Calculated properties

PET-OMat-S (machine-learned potential) run on Ta₄CrC₅ (No. 166), -1% (101̄0) biaxial strain finished: E(ε) − E(0) = 3.564 meV/atom, mean in-plane normal stress in the tension-positive convention = -5.428 GPa
PET-OMat-S (machine-learned potential) run on Cu₂OSe (No. 115), +0.8% (001) biaxial strain finished: E(ε) − E(0) = 0.632 meV/atom, mean in-plane normal stress in the tension-positive convention = 0.837 GPa